DFT results

r2SCAN meta-GGA predicts that amorphous Al54Hf26Si12La8 oxide (remark: a learned potential made the glass) has a static dielectric constant of 12.0.
r2SCAN meta-GGA predicts that a-SiLaAlON (29.6 at.% Si, 5.1 at.% La, 1.8 at.% Al, 51.4 at.% O and 12.1 at.% N) (remark: a learned potential made the glass) has a static dielectric constant of 7.90.
r2SCAN meta-GGA predicts that amorphous tantalum barium zirconium silicon oxide (Ba/(Ta+Ba+Zr+Si) = 0.38, Zr/(Ta+Ba+Zr+Si) = 0.15, Si/(Ta+Ba+Zr+Si) = 0.08) (remark: a learned potential made the glass) has a static dielectric constant of 13.9.
r2SCAN meta-GGA predicts that amorphous Ta65Zr27La8 oxide (remark: a learned potential made the glass) has a static dielectric constant of 21.9.
r2SCAN meta-GGA gives amorphous indium silicon zirconium oxide (Si/(In+Si+Zr) = 0.28, Zr/(In+Si+Zr) = 0.15) (remark: a learned potential made the glass) a static dielectric constant of 13.2.
r2SCAN meta-GGA gives amorphous tin silicon tungsten oxide (Si/(Sn+Si+W) = 0.17, W/(Sn+Si+W) = 0.11) (remark: a learned potential made the glass) a static dielectric constant of 12.4.
r2SCAN meta-GGA gives amorphous Zr25Zn14Hf6Te55 oxide (remark: a learned potential made the glass) a static dielectric constant of 18.6.
r2SCAN meta-GGA gives amorphous lanthanum silicon oxide (La0.8Si0.2O1.6) (remark: a learned potential made the glass) a static dielectric constant of 22.4.